Computed values

La4ZnCdAs8 (I-42m) by PET-MAD-S 1.6 (machine-learned potential) (remark: doubtful: the cell and its end members may not have kept one structure) → energy relative to the composition-weighted average of La$_2$ZnAs$_4$ and La$_2$CdAs$_4$ in their P$\bar{4}$m2 forms 8.507 meV per atom